Computed values

Within rVV10, neutral antisite sulfur on the molybdenum sublattice (S_Mo) (next to 1 S, 1 Se and 4 Te) in ordered MoS0.5Se0.5Te (space group Pm) (calculated in a cell of 36 atoms) (remark: doubtful) is found to have a net spin moment of the cell of 0.169 μB and a largest spin moment on one atom of 0.075 μB.
Ir substituting for Cd in wurtzite CdS (space group P63mc) (1 in 18) was studied in PBEsol+SOC (remark: doubtful: the moment doesn't fit the electron count, so bands are partly filled on this k-mesh), where its net spin moment of the cell equals 2.869 μB, its largest spin moment on one atom equals 1.514 μB and its largest orbital moment on one atom, in size equals 0.536 μB.
Substitutional antimony on the tellurium site (Sb_Te) in ordered GaTe0.5Se0.5 (space group P-6m2) (substitution level 1/8) was studied in rev-vdW-DF2 (remark: doubtful), where its net spin moment of the cell equals 0.229 μB and its largest spin moment on one atom equals 0.013 μB.
Within hybrid DFT (HSE06), Y2CSe (space group R-3m) is found to have a volume of 20 Å³/atom.
Within DFT (r2SCAN), the (110) surface plane of Ru5Zr4Sc (space group P4/mmm) (t_film = 6.8 Å) is found to have a mean distance to the nearest neighbour of 2.741 Å, a distance between the film's outermost nuclei of 4.653 Å and a shortest distance between two atoms of 2.661 Å.
Within PET-MAD-S 1.6 (machine-learned potential), the (11-20) surface plane of PdBaP (space group P-6m2) (t_film = 6.2 Å) is found to have a surface energy of 0.9 J/m2.
Within PET-OMat-S (machine-learned potential), Ni substituting for Au in Ba2Au (space group I41/amd) (1 in 8) is found to have a substitution energy of 1.7 eV.
Within DFT (r2SCAN), Ti2NSb (space group P63/mmc) is found to have a formation energy of -1.2 eV/atom.
Within hybrid DFT (HSE06), substitutional tantalum on the niobium site (Ta_Nb) (site 1 of 5) in Nb10Ti (space group C2/m) (substitution level 1/30) (remark: doubtful: it includes the strain energy of another functional's geometry) is found to have a substitution energy of 0.0 eV.
Within BEEF-vdW, a neutral H interstitial in Sr3PbTe4 (space group Pmmm) (32-atom cell) is found to have a net spin moment of the cell of 1 μB and a largest spin moment on one atom of 0.183 μB.
BiSnAs3S7 (space group Cm) was studied in DFT (LDA) (remark: doubtful: it includes the strain energy of another functional's geometry), where its energy of mixing from SnBi4S7 and SnAs4S7 in the Cm structure equals -9.448 meV/atom.
Zn2SrK2S4 (space group C2/m) was studied in PBEsol+D3(BJ), where its theoretical band gap equals 2.1 eV.